r2SCAN run on Cr3Si-type PtV3, W-for-Pt substitution (W_Pt), sublattice concentration 1/8 finished: substitution energy = 1.21 eV
r2SCAN run on GaRh2CaSi(100) surface [P4/nmm], t_film = 8.2 Å finished: surface energy = 1.43 J/m2
MEAM (force field) run on vanadium(111) surface [Im-3m], t_film = 3.4 Å finished: surface energy = 2.56 J/m2; vs observed: V (bcc, Im-3m): mean surface energy 2.5 J/m²
HSE06 run on Cu4PtNb [F-43m] finished: density of states within about 0.4 eV of the Fermi level = 0.343 states/eV per atom
BEEF-vdW run on Mn3N2 [I4/mmm], Ca substituting for Mn (5-fold site), 1 in 24 finished: density of states within about 0.4 eV of the Fermi level = 0.568 states/eV per atom, spin polarisation near the Fermi level = 6.58 %, net spin moment of the cell = 3.344 μB, largest spin moment on one atom = 2.980 μB
HSE12s run on MnSc3Mg2S8 [R-3m], neutral Mg-on-Sc antisite (Mg_Sc), supercell of 28 atoms finished: net spin moment of the cell = 7 μB, largest spin moment on one atom = 4.117 μB
GAM run on TiHfSi2O8 [Cm], neutral O vacancy defect (Vac_O) (site 3 of 8), supercell of 36 atoms (remark: doubtful: differences from other cells or methods may come from unequal k-meshes, smearings or other settings) finished: largest spin moment on one atom = 1.097 μB
BLYP run on Ge2N2O [Cm], Ir-for-Ge substitution (Ir_Ge), sublattice concentration 1/12 finished: net spin moment of the cell = 1 μB, largest spin moment on one atom = 0.529 μB
r2SCAN run on Ga2Mn2Sc2C(010) surface [C2/m], t_film = 8.2 Å (remark: doubtful: the cells may be in different spin or electronic states, so their differences needn't come from the stated change) finished: density of states within about 0.2 eV of the Fermi level = 0.515 states/eV per atom, spin polarisation near the Fermi level = 1.07 %
r2SCAN run on CdCs2GeTe4(100) surface [I-42m], t_film = 18.0 Å finished: electron affinity = 4.05 eV
r2SCAN run on Cu2Co3Y [P6/mmm], Fe-for-Co substitution (Fe_Co), sublattice concentration 1/18 finished: lattice constant a = 4.859 Å, lattice constant c = 4.129 Å, mean distance from the doped site to its 8 nearest neighbours = 2.462 Å, change in volume per atom = 0.142 %
PBEsol run on Zn2Rh3Zr(10-10) surface [P-3m1], t_film = 7.5 Å finished: work function = 4.08 eV
PBEsol run on hafnia(010) surface [C2/m], t_film = 11.8 Å finished: calculated smallest direct gap = 3.937 eV; vs observed: bulk HfO2 (phase not stated): smallest direct gap 5.9 eV
rev-vdW-DF2 run on LaBa2O3(010) surface [Immm], t_film = 10.6 Å finished: work function = 2.61 eV
r2SCAN run on Ga4Eu(100) surface [I4/mmm], t_film = 4.3 Å finished: net moment = 1.51 μB/atom
r2SCAN run on WCoYNaO6 [P21] finished: lattice constant a = 5.331 Å, lattice constant b = 5.520 Å, lattice constant c = 7.754 Å